Computed values

Formula  Case  Theory  Remark  Result
W(CO)6 on Si0.5Ge0.5(100) where every dimer has OH on its Si atom and H on its Ge atom, these alternating sides along the row  molecularly adsorbed at 0.82 per nm²  r²SCAN+rVV10  one random arrangement of the alloy  deformation energy of the substrate 0.04 eV; E_def(adsorbate) 0.01 eV; interaction energy of the deformed adsorbate and surface -0.68 eV; nonlocal correlation contribution to the adsorption energy (dispersion) -0.41 eV
an isolated pair of neutral Mo and Xe atoms  lowest electronic state found, relative to the separate atoms  scalar-relativistic r²SCAN  not checked against measurements  pair interaction energy at an interatomic distance of 2.4 Å 1.673 eV; pair interaction energy at an interatomic distance of 2.6 Å 0.804 eV; pair interaction energy at an interatomic distance of 2.8 Å 0.382 eV; pair interaction energy at an interatomic distance of 3 Å 0.173 eV; pair interaction energy at an interatomic distance of 3.25 Å 0.053 eV; pair interaction energy at an interatomic distance of 3.5 Å 0.003 eV
Si–N acid hydrolysis with H3O⁺(aq) at Si(OH)2-NH in cyclo-Si(OH)2NH(SiH2NH) (Si3N4 cluster model)  3 additional explicit H₂O, etchant at 1 mol L⁻¹, associative reaction path  r²SCAN-D4/SMD//B3LYP-D4  this method missed its lab check; the change with temperature is unreliable; ωB97M-V's Si-N barriers are far below those from measured etch rates  log10 of the reaction rate per bond in 1/s from the Eyring equation at 80 °C with 1 M etchant 10.3; log10 of the reaction rate per bond in 1/s from the Eyring equation at 160 °C with 1 M etchant 9.2
Ru/1H-WS2 free-standing monolayer with one S2 double vacancy, both S atoms of a column removed (one Ru atom)  -  rev-vdW-DF2 on r²SCAN+rVV10 geometries  the same calculation in r2SCAN+rVV10 missed its lab check; the saddle is unconfirmed  energy of the transition state for crossing the sheet, with the free atom as zero -1.56 eV; transition-state energy for passing through the sheet, relative to an adatom on the pristine sheet 1.31 eV